Simulation summary

r2SCAN with spin–orbit coupling run on CsNaTcF6 (space group P-31c) finished: orbital magnetic moment of technetium with spins along c = -0.053 Bohr magnetons, orbital magnetic moment of fluorine with spins along c = 0.003 Bohr magnetons, orbital moment μ_L of Tc with magnetisation parallel to [1 −1 0] = -0.052 Bohr magnetons, orbital moment μ_L of F with magnetisation parallel to [1 −1 0] = 0.003 Bohr magnetons
r2SCAN with spin–orbit coupling run on AsCrMn (space group P-62m) finished: orbital magnetic moment of chromium with spins along c = -0.010 Bohr magnetons, orbital magnetic moment of manganese with spins along c = 0.019 Bohr magnetons, m_L(Cr) with spins along the a direction = -0.009 Bohr magnetons, m_L(Mn) with spins along the a direction = 0.015 Bohr magnetons
r2SCAN with spin–orbit coupling run on La2Co2Ge (space group C2/c) finished: La orbital moment for magnetization along [0.18 0 1] = -0.013 Bohr magnetons, Co orbital moment for magnetization along [0.18 0 1] = 0.070 Bohr magnetons, La orbital moment for magnetization along [1 0 0.04] = -0.003 Bohr magnetons, Co orbital moment for magnetization along [1 0 0.04] = 0.076 Bohr magnetons
r2SCAN with spin–orbit coupling run on Br9Cs3Mn2Sr (space group P-3m1) finished: orbital magnetic moment of manganese with spins along c = 0.013 Bohr magnetons, m_L(Mn) with spins along the a direction = 0.013 Bohr magnetons
r2SCAN with spin–orbit coupling run on Fe3Pd2Pt2 (space group C2/m) finished: Pd orbital moment for magnetization along [−0.96 0 1] = 0.014 Bohr magnetons, Pt orbital moment for magnetization along [−0.96 0 1] = 0.116 Bohr magnetons, Pd orbital moment for magnetization along [0.58 0 1] = 0.010 Bohr magnetons, Pt orbital moment for magnetization along [0.58 0 1] = 0.097 Bohr magnetons
r2SCAN with spin–orbit coupling run on AsMnRh2 (space group Immm) finished: m_L(Mn) with spins along the a direction = 0.023 Bohr magnetons, m_L(Rh) with spins along the a direction = 0.002 Bohr magnetons, orbital magnetic moment of manganese with spins along c = 0.028 Bohr magnetons, orbital magnetic moment of rhodium with spins along c = 0.007 Bohr magnetons
r2SCAN with spin–orbit coupling run on Co5Ir (space group Cmmm) finished: Ir orbital magnetic moment (spin quantization axis along b) = 0.136 Bohr magnetons, orbital magnetic moment of iridium with spins along c = 0.142 Bohr magnetons
r2SCAN with spin–orbit coupling run on GeNiRh2 (space group Fmmm) finished: Ni orbital magnetic moment (spin quantization axis along b) = 0.037 Bohr magnetons
r2SCAN with spin–orbit coupling run on CaLaY2Fe (space group P4/mmm) finished: Y orbital magnetic moment (spin quantization axis along b) = -0.012 Bohr magnetons, Fe orbital magnetic moment (spin quantization axis along b) = 0.042 Bohr magnetons, m_L(Y) with spins along the a direction = -0.011 Bohr magnetons, m_L(Fe) with spins along the a direction = 0.034 Bohr magnetons
r2SCAN with spin–orbit coupling run on F6MnMo (space group R-3) finished: orbital magnetic moment of manganese with spins along c = 0.003 Bohr magnetons, m_L(Mn) with spins along the a direction = 0.002 Bohr magnetons
r2SCAN with spin–orbit coupling run on CrMnSc (space group I212121) finished: orbital magnetic moment of chromium with spins along c = -0.014 Bohr magnetons, orbital magnetic moment of manganese with spins along c = 0.006 Bohr magnetons, Cr orbital magnetic moment (spin quantization axis along b) = -0.017 Bohr magnetons, Mn orbital magnetic moment (spin quantization axis along b) = 0.009 Bohr magnetons
r2SCAN with spin–orbit coupling run on CoY2Zn (space group P4/mmm) finished: orbital magnetic moment of yttrium with spins along c = -0.007 Bohr magnetons, m_L(Y) with spins along the a direction = -0.006 Bohr magnetons